First-principles data

[MACE-MPA-0 (machine-learned potential)] ordered PbS0.25Se0.5Te0.25 (P4/mmm) (remark: without LO-TO splitting): highest optical phonon frequency at Γ = 207 cm-1
[PET-OMat-S (machine-learned potential)] Pt2NiCu9 (Cmmm), (001) in-plane biaxial strain of +3%: energy relative to the unstrained structure = 7.756 meV/atom, average in-plane stress (tensile positive) = 2.898 GPa
[DFT-PBEsol] Sn3CuPd2 (R-3c): lowest optical phonon frequency at Γ (imaginary shown as negative) = 53.42 cm-1
[vdW-DF3-opt1] ordered TiReS3.5Te0.5 (Pm) (remark: doubtful: it includes the strain energy of another functional's geometry): E_f = -0.98 eV atom⁻¹
[DFT-r2SCAN] K2FeO2F4 (C2/m): calculated smallest direct gap = 0.991 eV
[MACE-MPA-0 (machine-learned potential)] PdPt2Si4 (R-3m) (remark: without LO-TO splitting): highest optical phonon frequency at Γ = 343 cm-1
[GAM] C26H10F4S4 (P2_1/c), at p = 0.5 GPa (remark: doubtful): reciprocal of the direction-averaged inverse hole effective mass = 4.924 m_e
[r2SCAN+D3(BJ)] HfZr2S3Se3 (R3), -1% uniaxial strain parallel to [11-20]: cell parameter a = 6.423 Å, lattice constant c = 18.09 Å, volumetric mass density = 5.383 g cm⁻³, mean distance to the closest neighbouring atom = 2.579 Å, minimum first-shell distance around Se = 2.656 Å, distance from selenium to the furthest atom in its first coordination sphere = 2.692 Å